DFT results

| Compound | Space group | Method | Result | experiment |
|---|---|---|---|---|
| trigonal Ba3SrGe2O8 | #164 | r²SCAN shifted to the HSE06 gap | refractive index at long wavelengths 1.80; electronic permittivity 3.26; refractive index at 589 nm 1.83; birefringence at long wavelengths 0.065; birefringence at 589 nm 0.068; Abbe number 45 | - |
| monoclinic Cs3HoY2Se6 | #12 | r²SCAN+rVV10 shifted to the HSE06 gap | refractive index at long wavelengths 2.27; electronic permittivity 5.16; refractive index at 589 nm 2.41; birefringence at long wavelengths 0.062; birefringence at 589 nm 0.087; Abbe number 11 | - |
| trigonal KNaCuF6 | #149 | r²SCAN shifted to the HSE06 gap | refractive index at long wavelengths 1.61; electronic permittivity 2.58; refractive index at 589 nm 1.89; birefringence at long wavelengths 0.034; birefringence at 589 nm 0.070; onset of direct absorption at 1 per μm 2.10 eV | - |
| Ba2BiGa11O20 | Cm | r²SCAN shifted to the HSE06 gap+SOC | refractive index at long wavelengths 1.85; electronic permittivity 3.43; refractive index at 589 nm 1.89; birefringence at long wavelengths 0.015; birefringence at 589 nm 0.016; Abbe number 36 | - |
| triclinic C24H20O10S2 | #2 | r²SCAN+rVV10 shifted to the HSE06 gap | refractive index at long wavelengths 1.88; electronic permittivity 3.55; refractive index at 589 nm 1.98; birefringence at long wavelengths 0.450; birefringence at 589 nm 0.549; Abbe number 11 | - |
| triclinic C5H7N3OS2 | #2 | r²SCAN+rVV10 shifted to the HSE06 gap | refractive index at long wavelengths 1.86; electronic permittivity 3.46; refractive index at 589 nm 1.92; birefringence at long wavelengths 0.446; birefringence at 589 nm 0.518; Abbe number 20 | - |
| monoclinic Tl3Pm2YSe6 | #12 | r²SCAN+rVV10 shifted to the HSE06 gap | refractive index at long wavelengths 2.73; electronic permittivity 7.46; refractive index at 589 nm 3.00; birefringence at long wavelengths 0.066; birefringence at 589 nm 0.086; onset of direct absorption at 1 per μm 2.72 eV | - |
| rhombohedral RbCeZn2Br8 | #148 | r²SCAN+U shifted to the HSE06 gap | refractive index at long wavelengths 1.74; electronic permittivity 3.03; refractive index at 589 nm 1.77; birefringence at long wavelengths 0.015; birefringence at 589 nm 0.017; Abbe number 39 | - |
| triclinic Ac2FePuO8 | #2 | r²SCAN+U shifted to the HSE06 gap | refractive index at long wavelengths 2.23; electronic permittivity 4.97; refractive index at 589 nm 2.38; birefringence at long wavelengths 0.289; birefringence at 589 nm 0.350; onset of direct absorption at 1 per μm 2.67 eV | - |
| C6H4N2S2 | P21/c | r²SCAN+rVV10 shifted to the HSE06 gap | refractive index at long wavelengths 1.96; electronic permittivity 3.86; refractive index at 589 nm 2.06; birefringence at long wavelengths 0.504; birefringence at 589 nm 0.628; Abbe number 12 | - |
| RhSnF6 | P-1 | r²SCAN shifted to the HSE06 gap | refractive index at long wavelengths 1.61; electronic permittivity 2.58; refractive index at 589 nm 1.64; birefringence at long wavelengths 0.054; birefringence at 589 nm 0.079; Abbe number 17 | - |
| monoclinic CsCdMnCl5 | #15 | r²SCAN+U+rVV10 shifted to the HSE06 gap | refractive index at long wavelengths 1.72; electronic permittivity 2.95; refractive index at 589 nm 1.75; birefringence at long wavelengths 0.030; birefringence at 589 nm 0.033; Abbe number 36 | - |
| orthorhombic CaMnSiO4 | #63 | r²SCAN+U shifted to the HSE06 gap | refractive index at long wavelengths 1.75; electronic permittivity 3.05; refractive index at 589 nm 1.77; birefringence at long wavelengths 0.035; birefringence at 589 nm 0.036; Abbe number 47 | CaMnSiO4 (glaucochroite, olivine type, Pnma): refractive index 1.736 (at 589 nm, greatest principal value, synthetic), size of the birefringence 0.051 (at 589 nm, natural mineral) |
| monoclinic C4H2N4S4 | #15 | r²SCAN+rVV10 shifted to the HSE06 gap | refractive index at long wavelengths 1.98; electronic permittivity 3.94; refractive index at 589 nm 2.04; birefringence at long wavelengths 0.267; birefringence at 589 nm 0.287; Abbe number 24 | - |
| cubic Tl3(SO4)F | #215 | r²SCAN shifted to the HSE06 gap | refractive index at long wavelengths 1.93; electronic permittivity 3.73; refractive index at 589 nm 1.99; Abbe number 22; onset of direct absorption at 1 per μm 4.27 eV; theoretical onset above band gap 0.84 eV | - |
| Bi3(Se2O5)(SeO3)3F | P21 | r²SCAN shifted to the HSE06 gap+SOC | refractive index at long wavelengths 2.01; electronic permittivity 4.03; refractive index at 589 nm 2.07; birefringence at long wavelengths 0.033; birefringence at 589 nm 0.035; Abbe number 22 | - |
| PbHf(AsO4)2 | C2/m | r²SCAN shifted to the HSE06 gap+SOC | refractive index at long wavelengths 1.87; electronic permittivity 3.49; refractive index at 589 nm 1.90; birefringence at long wavelengths 0.079; birefringence at 589 nm 0.083; Abbe number 34 | - |
| Na2CoH2F8 | C2/m | r²SCAN+U shifted to the HSE06 gap | refractive index at long wavelengths 1.56; electronic permittivity 2.43; refractive index at 589 nm 1.59; birefringence at long wavelengths 0.043; birefringence at 589 nm 0.055; Abbe number 23 | - |
| KAc(NH2)4 | C2/c | r²SCAN shifted to the HSE06 gap | refractive index at long wavelengths 1.64; electronic permittivity 2.67; refractive index at 589 nm 1.66; birefringence at long wavelengths 0.039; birefringence at 589 nm 0.051; Abbe number 31 | - |
| Tl2PbInBr6 | R3 | r²SCAN+rVV10 shifted to the HSE06 gap | refractive index at long wavelengths 3.87; electronic permittivity 15.0; refractive index at 589 nm 2.17; birefringence at long wavelengths 0.260; birefringence at 589 nm 0.063; onset of direct absorption at 1 per μm 0.65 eV | - |
| orthorhombic strontium bismuth niobium oxide | #36 | r²SCAN shifted to the HSE06 gap | refractive index at long wavelengths 2.26; electronic permittivity 5.12; refractive index at 589 nm 2.34; birefringence at long wavelengths 0.018; birefringence at 589 nm 0.020; Abbe number 22 | - |
| monoclinic BaIn2HfF8 | #10 | r²SCAN shifted to the HSE06 gap | refractive index at long wavelengths 1.74; electronic permittivity 3.02; refractive index at 589 nm 1.80; birefringence at long wavelengths 0.092; birefringence at 589 nm 0.137; Abbe number 16 | - |
| monoclinic KSO2Cl | #4 | r²SCAN shifted to the HSE06 gap | refractive index at long wavelengths 1.65; electronic permittivity 2.73; refractive index at 589 nm 1.70; birefringence at long wavelengths 0.213; birefringence at 589 nm 0.256; Abbe number 20 | - |
| monoclinic C12H12N2S2 | #4 | r²SCAN+rVV10 shifted to the HSE06 gap | refractive index at long wavelengths 1.88; electronic permittivity 3.54; refractive index at 589 nm 1.96; birefringence at long wavelengths 0.504; birefringence at 589 nm 0.610; Abbe number 14 | - |